Calculated properties

Within r²SCAN with HSE06 band edges, the point defect Ar$_{\mathrm{i}}$ in C-type lanthanum(III) oxide (remark: the carriers may be the host's own; a lower state may be missing; a charge may not be stable; the guest may have taken a host atom's site; a further charge may be stable) is found to have a maximum stable charge state, q$_{max}$ of 2 e.
Within HSE, the point defect Pd$_{\mathrm{Al}}$ in YAl$_{3}$N$_{4}$ [No. 8] (ordered compound, not a random alloy, Wyckoff site 2a, 4 × N at d$_{avg}$ = 1.95 Å) (remark: a further charge may be stable) is found to have a maximum stable charge state, q$_{max}$ of 3 e and a lowest stable defect charge state of -3 e.
Within dielectric-dependent range-separated hybrid r²SCAN, free-standing 2H-WSe$_{2}$ monolayer containing Al_W beside V_Se is found to have a highest thermodynamically stable charge state of 1 e and a lowest thermodynamically stable charge state of -2 e.
The point defect P$_{\mathrm{i}}$ in ordered Mg$_{0.125}$Zn$_{0.875}$Se [No. 216] (atomically ordered alloy) was studied in DD-RSH-CAM (remark: a lower state may be missing; the guest may have taken a host atom's site; a further charge may be stable; this method missed its lab check), where its maximum stable charge state, q$_{max}$ equals 3 e.
The point defect Au$_{\mathrm{Pb}}$ in rock-salt lead(II) selenide [No. 225] was studied in HSE (remark: this method missed its lab check), where its maximum stable charge state, q$_{max}$ equals 0.00 e and its lowest stable defect charge state equals -1 e.
Within DD-RSH-CAM, the point defect Be$_{\mathrm{Mo}}$ in 2H-molybdenum(IV) telluride (remark: a charge may not be stable) is found to have a maximum stable charge state, q$_{max}$ of 1 e and a lowest stable defect charge state of -2 e.
The point defect Fe$_{\mathrm{Ga}}$ in luzonite-type Ga$_{0.75}$Al$_{0.25}$As (atomically ordered alloy) was studied in HSE (remark: this method missed its lab check), where its maximum stable charge state, q$_{max}$ equals 0.00 e and its lowest stable defect charge state equals -1 e.
The point defect Sn$_{\mathrm{Ga}}$ in ordered Ga$_{0.875}$Al$_{0.125}$As [No. 216] (ordered compound, not a random alloy, Wyckoff site 4a, 4 × As at d$_{avg}$ = 2.46 Å) was studied in r²SCAN with HSE06 band edges (remark: this method missed its lab check), where its maximum stable charge state, q$_{max}$ equals 1 e and its lowest stable defect charge state equals 0.00 e.
Within dielectric-dependent range-separated hybrid r²SCAN, Sb substitutional at the S site of freestanding single-layer 1T-PtS$_{2}$ is found to have a highest thermodynamically stable charge state of 1 e and a lowest thermodynamically stable charge state of -1 e.
Within HSE, Pd on Si's site in zinc-blende GeSi [F-43m] is found to have a maximum stable charge state, q$_{max}$ of 1 e.
The point defect Li$_{\mathrm{Al}}$ in AlSb (aluminium antimonide) [No. 216] was studied in r²SCAN+rVV10 with HSE06 band edges (remark: a further charge may be stable), where its maximum stable charge state, q$_{max}$ equals 0.00 e and its lowest stable defect charge state equals -2 e.
Au on Sb's site in orthorhombic Sb2Se3 [Pnma] (on the 4c site with 6 Se neighbours at a mean 2.95 Å) was studied in DD-RSH-CAM (remark: a charge may not be stable), where its maximum stable charge state, q$_{max}$ equals 4 e.